Q: What does SevenNet-0 (machine-learned potential) give for an As-for-S substitution in tetragonal BiGaO2S [P4mm] (1 in 6)?
A: The substitutional energy is 2.01 eV.

Q: What does vdW-DF2 give for an As-for-Sn substitution (site 3 of 6) in monoclinic SiSn [Pm] (1 in 12) (remark: doubtful)?
A: The substitutional energy is -0.37 eV.

Q: What does r²SCAN+D3(BJ) give for a Cu-for-Ag substitution in triclinic AgSe2O5 [P-1] (1 in 4)?
A: The substitutional energy is -1.23 eV.

Q: What does HSE06 give for a Si-for-Ge substitution (8-fold site) in tetragonal Ca5Ge3 [I4/mcm] (1 in 12)?
A: The substitutional energy is 0.55 eV.

Task: estimate the rVV10 result for Bi substituting for Mo (next to 6 S) in NbMo3S7Se [Pm] (1 in 6).
Answer: substitutional energy 4.73 eV

Task: estimate the PBEsol result for a Ga-for-Mg substitution in wurtzite magnesium selenide [P63mc] (1 in 24).
Answer: substitutional energy 2.39 eV

Q: What does r2SCAN give for a Nb-for-Mg substitution in chalcopyrite magnesium silicon diphosphide (1 in 10)?
A: The substitutional energy is 2.54 eV.

Q: What does optPBE-vdW give for Nb substituting for Ta in TaWGe [P31m] (1 in 9) (remark: doubtful: it includes the strain energy of another functional's geometry)?
A: The substitutional energy is -0.20 eV.